Simulation summary

crystal & case & functional & remark & ⁷¹Ga QCC (C_Q) [MHz] \\
\hline
low-density amorphous InGaZnO$_{4}$ (4.75 g/cm³) & Ga atom (bonded to 4 O at 1.81 to 1.92 Å), quenched, defect-free, sample ID 8 & LAK on r²SCAN geometries & such values missed their lab check; a learned potential made the glass & -16.9 \\